DFT results

Within RPBE + transition-state theory with r2SCAN vibrations, Al₃Lu (Pm3̄m, cubic) (exactly stoichiometric) (remark: the same calculation in r2SCAN missed its lab check on diffusion in compounds; a lower path may exist) is found to have an Ea of the formula-unit net-transport diffusivity (not tracer) at 300 °C of 3.71 eV, a lg(D/(cm²/s)) for net, non-tracer transport of entire formula units, T = 100 °C of -46.5, a lg(D/(cm²/s)) for net, non-tracer transport of entire formula units, T = 300 °C of -29.0 and a lg(D/(cm²/s)) for net, non-tracer transport of entire formula units, T = 400 °C of -24.2.